First-principles data

Formula; Symmetry; Functional; Result
Ag2AuTlTiTe4; P-42m; optB88-vdW; volume per atom 34 Å³/atom
NiAuSn; I4/mmm; DFT (LDA); DOS near EF (about ±0.2 eV) 0.655 states/eV per atom